Calculated properties

* amorphous indium-gallium oxide (1:5 In:Ga), Ga atom (bonded to 5 O; to 4 O without the defect; 2.83 Å from the defect) at interstitial H (charge +1; as a hydroxyl; nearest metals Ga at 2.5 Å, Ga at 2.6 Å, In at 2.8 Å, Ga at 2.8 Å and Ga at 2.8 Å): DFT-r2SCAN (remark: such values missed their lab check; a learned potential made the glass; includes a lasting rearrangement of the glass) NQCC C_Q for Ga-71 -13.8 MHz, η<sub>Q</sub> 0.29
* V_O–NH complex near the a-Al<sub>2</sub>O<sub>3</sub>/β-Ga<sub>2</sub>O<sub>3</sub>(-201) interface, distance from interface 1 into the amorphous Al<sub>2</sub>O<sub>3</sub>: 1.1 Å: DFT-r2SCAN (remark: one site in one model; not checked against measurements) NH-radical binding energy (bound if >0), q = 0 before and after binding 7.34 eV, binding energy (positive if bound) relative to a free NH radical (Fermi level at the CBM of β-Ga2O3) 7.34 eV
* elementary step H<sub>2</sub>O<sub>2</sub>* → 2 OH* over Mo(110) in the presence of 2.3 coadsorbed acac ligands per nm², 1.75 nm² cell, acac: acetylacetonate: rev-vdW-DF2 (remark: this method missed its lab check on clean surfaces' barriers; the layer has a lower arrangement that the search missed; no saddle, as the path falls straight to the products; a reactant or product has no intact minimum) highest energy on the proposed pathway, relative to the vapour-phase reactant -1.01 eV
* transition state of the gas-phase oxidative addition Ir(hfac)(CO)2 + CH4 → IrH(hfac)(CH3)(CO)2, singlet path; hfac: hexafluoroacetylacetonate: ωB97X-D3(BJ) absolute value of the imaginary frequency 955 cm^-1, Σq_Hirshfeld (atoms of reactant 1) -0.07 e
* amorphous indium-gallium oxide (2:1 In:Ga), O atom (bonded to 4 In; 2.93 Å from the defect) at interstitial H (charge -1; as H on metal; nearest metals In at 1.7 Å, In at 2.7 Å, In at 2.9 Å, In at 3.3 Å and In at 3.4 Å): DFT-r2SCAN (remark: such values missed their lab check; a learned potential made the glass; usually not the lowest form at this charge; includes a lasting rearrangement of the glass) ¹⁷O quadrupole coupling C_Q (eQV_zz/h) -3.55 MHz, η<sub>Q</sub> 0.46
* SnS<sub>2</sub>-supported PtSSe layer (S-Pt-Se bottom to top) in AbC AbC registry, stacking written from the bottom layer up, anion sites capitalized, lattice mismatch fully accommodated by strain: HSE06 on r2SCAN+rVV10 geometries (remark: not checked against measurements) calculated band-gap energy 1.69 eV
* the reaction PH* → H* + P* on Al-terminated Ni2Al3(10-11): rev-vdW-DF2 length of the breaking P-H bond in the transition state 1.72 Å, magnitude of the imaginary frequency at the transition state in the rigid-slab approximation 354 cm^-1, net Bader charge of the adsorbate at the transition state -1.90 e, ZPVE correction to the forward barrier height -0.07 eV
* solid Fe(C7H4F6P)2, molecular crystal, space group C2/c, 2 formula units per primitive cell: rev-vdW-DF2 calculated density 2.029 g/cc, length of the crystallographic unique axis 9.710 Å, lowest Γ-point optical phonon wavenumber 25 cm^-1
* GaAs, complex of a Ga monovacancy and a Se atom occupying an As lattice site (VGa–SeAs), charge 0, spin 1, about Cs symmetry, nucleus: As with 3 Ga at 2.44 to 2.47 Å, 3.63 Å from the atom with the most spin: r2SCAN on HSE06 geometries (remark: the ground state is unsure; the isotropic part lacks core polarization; in a test radical the isotropic part was over 25% off the all-electron value) ⁷⁵As isotropic hfcc 213 MHz, axial hyperfine interaction parameter b for ⁷⁵As (where A∥ = a + 2b) 32.5 MHz
* wurtzite ZnO(10-10) fluorinated to 11.9 F/nm², surface O atom (bonded to 2 Zn, and to Mo of the adsorbate; 1.8 Å below the adsorbate-free surface's top heavy atom) beside intact adsorbed MoO2Cl2, adsorbate coverage of 0.75 per nm²: r2SCAN ΔSCF on r2SCAN+rVV10 geometries (remark: its lab check passed, but had no case like this; the surface is metastable, as it has a lower form; partly dissociated, with a bond stretched by over 18%; at best metastable, as a reacted form is lower; a bond of the surface opens) E<sub>B</sub>(O 1s) (adsorbate-free surface E<sub>vac</sub> = 0, calibrated to one experimental line) 537.43 eV, O 1s binding energy shift relative to the substrate peak 0.26 eV, initial-state part of BE(O 1s) − BE(substrate O 1s) 0.19 eV, O 1s final-state shift vs. the substrate line 0.07 eV
* CH<sub>2</sub>CHCO* + O* -> CHCHCO* + OH* on Ni (111): harmonic transition-state theory on RPBE//rev-vdW-DF2 log10 of the forward rate constant in s⁻¹ at 200 °C, per site at unit coverages 1.6, log10 of the forward rate constant in s⁻¹ at 300 °C, per site at unit coverages 3.7, log10 of the forward rate constant in s⁻¹ at 400 °C, per site at unit coverages 5.1, log10 of the backward rate constant in site⁻¹ s⁻¹ at 300 °C and unit coverages 4.0
* elementary step H<sub>2</sub>O(ads) + Cl(ads) → HCl(ads) + OH(ads) on NiSi(010) (Ni/Si termination, axes b < a < c): optB88-vdW//rev-vdW-DF2 (remark: the same calculation in rev-vdW-DF2 missed its lab check; the top lies below the separated reactants or products) activation energy E<sub>a</sub> (reference: reactants adsorbed separately) 0.38 eV